Formula & Space group & System & Method & Remark & Electron affinity χ [eV] \\
\hline
(010)-oriented Cd4HgSeTe4 surface & Cm & 6.8 Å thick film & PBEsol & - & 3.94 \\
hafnium titanium tin sulfide (HfTiSnS6) & R3 & free-standing 2D crystal, 2-layer & rVV10 & doubtful: the cells may differ in a second way, such as a distortion that only some of them made, so their differences needn't come from the stated change & 6.10 \\